CdBe2S2Se [C222] / PBEsol / static dielectric constant ε_0: 16.8
scandium vanadium boride (ScVB4) [P6/mmm] / PET-MAD-S 1.6 (machine-learned potential) / lowest q = 0 optical phonon frequency ν_opt (minus sign if imaginary): 253.7 cm⁻¹
Na3In3SeS5 [P31m] / HSE06 (remark: doubtful: it includes the strain energy of another functional's geometry) / ΔE_mix vs. P-3m1 NaInSe2 and P-3m1 NaInS2: 4.434 meV/atom
MgZn3S2Te2 [Amm2] / r²SCAN / volume per atom: 24.8 Å³ per atom
Hf-Pt-Ni compound HfPt2Ni [I4/mmm] / rev-vdW-DF2 / volume per atom: 15.2 Å³ per atom
copper silicide (Cu2Si) [P-62m] / MACE-MPA-0 (machine-learned potential) / heat of formation: -0.01 eV/atom
Ti-Ta-Ru-Al compound TiTaRu4Al2 [P4/mmm] / PBEsol / density of states within about 0.2 eV of the Fermi energy: 0.622 states/eV per atom / G_H: 113.9 GPa / aggregate Young's modulus Y (VRH): 295.4 GPa / elastic stiffness c11: 393.8 GPa / elastic stiffness c12: 166.5 GPa / elastic stiffness c13: 167.3 GPa
SnSi5C6 [C222] / r²SCAN+rVV10 / m_h* (harmonic average over directions): 0.498 m_e